DFT results

ZnSiAsP (I212121, No. 24); DFT (PBEsol); theoretical band gap: 1.0 eV
SbSe2 (P-3m1, No. 164); HISS; theoretical band gap: 0.0 eV